ordered WSe1.25Te0.75 in #156, Sb at the Se position (Sb_Se) (site 3 of 5), substitution level 1/15 | DFT (LDA) | computed largest gap near EF 0.378 eV | computed occupied-unoccupied gap 0.000 eV